DFT results

Within RPBE//rev-vdW-DF2, the surface reaction MoO(OH)(ads) + H(ads) → MoO(ads) + H₂O(ads) on Si-terminated hexagonal MoSi₂(101̄1) (remark: the barrier may be far too high, as the path may not begin at the reactant's lowest pose; only an estimate, as no saddle converged) is found to have an activation energy relative to the separately adsorbed reactants of 1.45 eV.